formula & system & functional & remark & result \\
\hline
clean (110) surface of tungsten & reaction Si(OH)(OtBu)3 → Si(OH)(OtBu)2* + OtBu* (Si(OH)(OtBu)3 = tris(tert-butoxy)(hydroxy)silane) at a full inhibitor layer of butanethiol (bound by BuSH → C4H9S* + ½ H2; 6.1 per nm²), less one molecule per cell,, 10 Pa gas pressure, 1.48 nm² cell & transition-state theory on rev-vdW-DF2//r2SCAN+rVV10 & not checked against measurements; a surface atom is drawn up, over an unknown barrier; from a constrained structure, not a true saddle; the reference layer relaxed to a lower form; with estimated vibrations & Arrhenius activation energy of the reaction from the adsorbed state at 250 °C 7.26 eV; log10(k/s⁻¹) from the adsorbed state at 250 °C -58.4; log10 of the reactive sticking probability at 250 °C -72.9 \\
chlorinated monoclinic HfO$_{2}$($\bar{1}$11) surface with 2.3 terminal and 6.9 bridging Cl atoms per nm² & reaction Cl* + aniline → NHPh* + HCl, 10 Pa gas pressure, 1.31 nm² cell & transition-state theory on ωB97M-V//r2SCAN+rVV10 & r2SCAN+rVV10 missed its lab check on sticking probabilities; a lower path may exist; includes the strain of a crowded layer; the saddle may be that of another motion & Arrhenius activation energy of the reaction from the adsorbed state at 250 °C 1.51 eV; log10(k/s⁻¹) from the adsorbed state at 250 °C -3.2; log10 of the reverse rate constant in s⁻¹ at 250 °C 7.4; log10 of the reactive sticking probability at 250 °C -14.4 \\